DFT results

| compound | symmetry | system | method | remark | result | lab value |
|---|---|---|---|---|---|---|
| KLaO2 | R-3m | - | r2SCAN | - | Raman shift of the strongest line 280 cm-1; percentage of the total Raman spectral area in the strongest line 96; absolute Raman scattering efficiency of the strongest line 250 ×10⁻⁹ per cm per sr; Raman efficiency summed over all modes 260 ×10⁻⁹ per cm per sr; isotropic average of the electronic dielectric tensor 3.47 | - |
| La2NI3 | #12 | - | r²SCAN+rVV10 | - | vibrational contribution to the free energy at 50 K 25 meV per atom; vibrational contribution to the free energy at 100 K 18 meV per atom; vibrational contribution to the free energy at 200 K -8 meV per atom; vibrational contribution to the free energy at 298 K -46 meV per atom; vibrational contribution to the free energy at 600 K -205 meV per atom; vibrational contribution to the free energy at 1000 K -475 meV per atom | - |
| CuInHfS4 | #74 | electron transport | HSE06 + SOC | - | absolute Seebeck coefficient S(T = 300 K) at doping level N = 1e+18 cm⁻³ -375 uV/K; absolute Seebeck coefficient S(T = 300 K) at doping level N = 1e+19 cm⁻³ -188 uV/K; absolute Seebeck coefficient S(T = 300 K) at doping level N = 1e+20 cm⁻³ -62 uV/K; absolute Seebeck coefficient S(T = 300 K) at doping level N = 1e+21 cm⁻³ -26 uV/K | - |
| TbAuSn | #186 | p-type conduction | HSE06 | - | absolute Seebeck coefficient S(T = 600 K) at doping level N = 1e+18 cm⁻³ -20 uV/K; absolute Seebeck coefficient S(T = 600 K) at doping level N = 1e+19 cm⁻³ -19 uV/K; absolute Seebeck coefficient S(T = 600 K) at doping level N = 1e+20 cm⁻³ -12 uV/K; absolute Seebeck coefficient S(T = 600 K) at doping level N = 1e+21 cm⁻³ 11 uV/K | - |
| CrB-type ThPt | - | - | r2SCAN | - | energy below which phonons contribute half of the electrical resistivity at 77 K 8.3 meV | - |
| calcium ferrite-type magnesium aluminate | - | - | HSE06 | - | electronic part of the relative permittivity (ε_el) 3.07; optical index n 1.75; double refraction 0.011; below-gap reflectance 0.075; optical polarizability 5.83 Å³ per formula unit | MgAl2O4 (Fd-3m): electronic permittivity 2.95 (square of refractive index, labelled sodium D line); MgAl2O4 (spinel, Fd-3m): refractive index 1.719 (ceramic, at 546 nm) |
| Ba6Sc2W3O18 | #166 | - | HSE06 | - | electronic part of the relative permittivity (ε_el) 4.27; optical index n 2.07; double refraction 0.060; below-gap reflectance 0.121; optical polarizability 50.8 Å³ per formula unit | - |
| ZnO | P63mc | - | r2SCAN | - | electron Fröhlich coupling constant 0.700; electron-polaron binding energy E_b 49 meV; polaronic electron mass 0.21 m_0; average LO phonon energy 69 meV | - |
| Cu3FeS4 | #121 | - | PBEsol | - | bulk resistivity at room temperature 59.0 μΩ-cm | - |
| Na6Ge2S7 | #15 | p-type conduction | r²SCAN + SOC | The holes are so heavy that they may hop rather than move in bands, which the calculation assumes | absolute Seebeck coefficient S(T = 600 K) at doping level N = 1e+18 cm⁻³ 779 uV/K; absolute Seebeck coefficient S(T = 600 K) at doping level N = 1e+19 cm⁻³ 580 uV/K; absolute Seebeck coefficient S(T = 600 K) at doping level N = 1e+20 cm⁻³ 382 uV/K; absolute Seebeck coefficient S(T = 600 K) at doping level N = 1e+21 cm⁻³ 188 uV/K | - |
| Sn4SeS3 | #6 | - | r²SCAN+rVV10 | - | mean atomic volume 25.3 Å³ per atom | - |
| SeS | C2 | - | r²SCAN and r²SCAN+rVV10 | signs depend on the cell's orientation | lattice contribution to the linear electro-optic coefficient r61 0.79 pm/V; lattice contribution to the linear electro-optic coefficient r12 0.55 pm/V; lattice contribution to the linear electro-optic coefficient r63 0.03 pm/V; lattice contribution to the linear electro-optic coefficient r41 0.71 pm/V; lattice contribution to the linear electro-optic coefficient r22 0.90 pm/V; lattice contribution to the linear electro-optic coefficient r52 -0.23 pm/V | - |
| HfZrO4 (HZO) | #109 | p-type conduction | HSE06 + SOC | - | absolute Seebeck coefficient S(T = 600 K) at doping level N = 1e+18 cm⁻³ 664 uV/K; absolute Seebeck coefficient S(T = 600 K) at doping level N = 1e+19 cm⁻³ 467 uV/K; absolute Seebeck coefficient S(T = 600 K) at doping level N = 1e+20 cm⁻³ 272 uV/K; absolute Seebeck coefficient S(T = 600 K) at doping level N = 1e+21 cm⁻³ 106 uV/K | - |
| Cs2LiVO4 | #36 | - | r2SCAN | - | strongest IR peak position 813 cm-1; integrated intensity of the strongest infrared absorption band 1006 km/mol; combined IR intensity of all vibrational modes 3891 km/mol; highest LO frequency of the IR-active modes 887 cm-1 | - |
| KInBr3 | #147 | electron transport | r²SCAN + SOC | - | absolute Seebeck coefficient S(T = 900 K) at doping level N = 1e+18 cm⁻³ -622 uV/K; absolute Seebeck coefficient S(T = 900 K) at doping level N = 1e+19 cm⁻³ -424 uV/K; absolute Seebeck coefficient S(T = 900 K) at doping level N = 1e+20 cm⁻³ -229 uV/K; absolute Seebeck coefficient S(T = 900 K) at doping level N = 1e+21 cm⁻³ -44 uV/K | - |
| ZnGaAlTeSe3 | #1 | electron transport | r²SCAN + SOC | - | absolute Seebeck coefficient S(T = 300 K) at doping level N = 1e+18 cm⁻³ -402 uV/K; absolute Seebeck coefficient S(T = 300 K) at doping level N = 1e+19 cm⁻³ -229 uV/K; absolute Seebeck coefficient S(T = 300 K) at doping level N = 1e+20 cm⁻³ -100 uV/K; absolute Seebeck coefficient S(T = 300 K) at doping level N = 1e+21 cm⁻³ -41 uV/K | - |